{"compound": "PbTe2", "space_group": "I4/mcm, No. 140", "system": "P incorporated on the Te sublattice, sublattice concentration 1/16", "method": "mBEEF", "density of states within about 0.4 eV of the Fermi energy [states/eV per atom]": 0.207}
{"compound": "In3Ga4P7", "space_group": "R3m, No. 160", "system": "neutral P-on-Ga antisite defect (site 1 of 4), supercell of 42 atoms", "method": "HSE06 hybrid DFT", "computed largest gap near E_F [eV]": 0.552, "computed HOMO-LUMO energy gap ΔE_HL [eV]": 0.552}
{"compound": "Ga5PAs3Sb", "space_group": "R3m", "system": "(11-20) surface, 6.1 Å film", "method": "WC", "remark": "doubtful: it includes the strain energy of another functional's geometry", "E_surf [J m-2]": 0.7}
{"compound": "Ba2MnCrP4O14", "space_group": "P1", "method": "HSE06 hybrid DFT", "largest atomic spin magnetic moment [Bohr magnetons]": 4.606, "energy of mixing ΔE_mix (reference states: BaCrP2O7 and BaMnP2O7, both in space group P-1) [meV per atom]": 1.899}
{"compound": "Hf2ZrTiSe8", "space_group": "C2/m, No. 12", "system": "atomically thin sheet, 3L", "method": "PET-OMAD-S+D3(BJ) (machine-learned potential)", "cleavage energy E_cl [J m-2]": 0.8}
{"compound": "Hf3TiCrN4", "space_group": "Cm, No. 8", "method": "r2SCAN meta-GGA", "density of states within about 0.4 eV of the Fermi energy [states/eV per atom]": 0.367, "near-E_F spin polarization [%]": -5.15, "largest atomic spin magnetic moment [Bohr magnetons]": 2.107, "energy of mixing ΔE_mix (reference states: Ti4CrN4 and Hf4CrN4, both in space group I4/m) [meV per atom]": 11.72}
{"compound": "L10 NiPt", "space_group": "P4/mmm, No. 123", "system": "As incorporated on the Ni sublattice, 25% As-doped", "method": "vdW-DF2", "density of states within about 0.4 eV of the Fermi energy [states/eV per atom]": 1.134, "near-E_F spin polarization [%]": -30.35, "M_tot per cell [Bohr magnetons]": 2.38, "largest atomic spin magnetic moment [Bohr magnetons]": 0.576}
{"compound": "Sr3HfV2O9", "space_group": "P-3m1, No. 164", "system": "neutral vacancy on the Sr sublattice (site 1 of 2), supercell of 30 atoms", "method": "HSE06 hybrid DFT", "density of states within about 0.4 eV of the Fermi energy [states/eV per atom]": 0.091, "near-E_F spin polarization [%]": 99.76, "M_tot per cell [Bohr magnetons]": 2, "largest atomic spin magnetic moment [Bohr magnetons]": 0.552}
{"compound": "MnNi7", "space_group": "Fm-3m", "method": "optPBE-vdW", "density of states within about 0.4 eV of the Fermi energy [states/eV per atom]": 1.269, "near-E_F spin polarization [%]": -40.15, "largest atomic spin magnetic moment [Bohr magnetons]": 3.228}
{"compound": "W2B", "space_group": "I4/mcm, No. 140", "system": "Sr incorporated on the W sublattice, sublattice concentration 1/16", "method": "r2SCAN meta-GGA", "density of states within about 0.4 eV of the Fermi energy [states/eV per atom]": 0.477}
{"compound": "HfZr2S6", "space_group": "P-3m1", "system": "(11-20) surface, 4.7 Å film", "method": "r2SCAN meta-GGA", "electron affinity χ [eV]": 4.8}
{"compound": "Bi2Sb2Ga2Te9", "space_group": "C2/m, No. 12", "system": "atomically thin sheet, layer number N = 1", "method": "r²SCAN+rVV10", "cleavage energy E_cl [J m-2]": 0.3}